First-principles data

According to GGA-PBE, a neutral O vacancy (next to 1 Sn and 1 Ti) in Ba2SnTiO6 (space group Amm2) (calculated in a cell of 30 atoms) has a mean outward shift of the defect site's first shell of neighbours of -0.063 Å and a largest shift of a host atom of 0.331 Å.

In the lab, Al2O3 (α (corundum), R-3c) shows a formation enthalpy of -1669.8 kJ/mol (298 K). At the MACE-MPA-0 (machine-learned potential) level, aluminium oxide (space group Pnnm) shows a formation energy of -3.1 eV/atom.